Computed values

crystal  space group  theory  remark  ΔH_mix relative to B2NP (Cm) and B2NAs (Cm) [meV atom⁻¹]
triclinic B4N2AsP  P1, No. 1  rVV10  doubtful: it includes the strain energy of another functional's geometry  8.507